DFT results

When GaAl3As4 (P-4m2) is calculated with hybrid DFT (HSE06), the computed E_g^dir is 2.08 eV. As measured, Ga0.25Al0.75As (alloy, F-43m) has a smallest direct gap of 2.42 eV (300 K, Schottky barrier photoresponse). We ran hybrid DFT (HSE06) on InGeSe3 (R-3, no. 148) and found that its computed E_g^dir is 1.82 eV.